Computed values

Q: What does transition-state theory on rev-vdW-DF2//r2SCAN+rVV10 give for the ligand transfer F* + Ga(NMe2)3 → NMe2* + GaF(NMe2)2, which hands NMe2 to a top Al atom (originally bonded to 2 O and 2 F) on non-crystalline Al2O3 with 7.2 F atoms per square nanometre (1.11 nm² surface cell) (remark: r2SCAN+rVV10 missed its lab check on barriers; a higher saddle may lie on the way; one patch of a glass that a learned potential made; the products lie above the transition state; the surface is metastable, as it has a lower form)?
A: The log10 of the rate constant (s⁻¹) from the adsorbed state at 150 °C is -2.1, the log10 of the rate constant (s⁻¹) from the adsorbed state at 250 °C is 0.5 and the log10 of the rate constant (s⁻¹) from the adsorbed state at 350 °C is 2.2.

Task: estimate the r2SCAN on an unrelaxed geometry taken from a crystal result for gaseous Co(C9H21Si2)2 (C9H21Si2 has SMILES C[Si](C)(C)C=C[CH-][Si](C)(C)C) (from the P21/c crystal, 4 f.u. per primitive cell).
Answer: S = 3/2 state energy relative to S = 1/2 162 kJ mol⁻¹ and S = 5/2 state energy relative to S = 1/2 506 kJ mol⁻¹